First-principles data

1. La₂AgCu₃Al₄ in P4̄m2, Au replacing Ag (AuAg), site fraction 1/4: HSE06 substitution energy -1.10 eV
2. Pt₂NiCu₅ in Pmmm, neutral Cu vacancy (VCu) (site 4 of 4), 32 atoms per supercell: vdW-DF-cx density of states within about 0.4 eV of the Fermi level 0.945 states/eV per atom